[r2SCAN] K2SiF6 (No. 164): density = 3.06 g/cm3, energy relative to competing phases = -77 meV atom⁻¹, E_coh = 4.71 eV atom⁻¹ [experimental value: K2SiF6 (hieratite, Fm-3m): density 2.665 g/cm³]
[r2SCAN] cubic HoH2 (remark: 4f moments left out): net spin moment = 0.0 μB per atom
[r2SCAN] TaRu2B2 (No. 144): root mean square Fermi velocity = 1.37 10⁵ m/s
[r²SCAN+rVV10] ThRhGa (No. 189): spin polarization P of the electric current (P < 0 for minority spin) = 0.0 %, root mean square Fermi velocity = 3.87 10⁵ m/s, lowest Drude plasma frequency in any crystal direction = 2.96 eV, ρ_0λ = 18.1 10⁻¹⁶ Ω m², ρ_0λ along the optimal transport axis = 13.3 10⁻¹⁶ Ω m², ρλ along the worst axis = 22.1 10⁻¹⁶ Ω m²
[PBEsol] CaHf2N3 (No. 194): calculated E_g = 0.0 eV
[r2SCAN] BaTa2Nb2O6 (No. 123): logarithmic average phonon frequency ω_log in r2SCAN = 28.8 meV, λ_ep⟨(ħω)²⟩ = 319 meV²
[r²SCAN+rVV10, averaged at 300 K] MgMn2As2 (P-3m1): ⟨m_h*⟩ = 0.68 m₀
[r2SCAN] Ca5Si2N6 (No. 12): CBM effective mass = 0.98 m₀